Computed values

Within r2SCAN+rVV10 on rescaled PBEsol geometries, the open step along [11-2] on the (111) surface of Co [Fm-3m] (unreconstructed, one layer high, from the vicinal (132) surface with terraces 4.9 Å wide) (remark: this method missed its lab check) is found to have an energy to form one repeat length of step edge of 815 meV and a ledge energy per unit length of 190.0 meV/Å.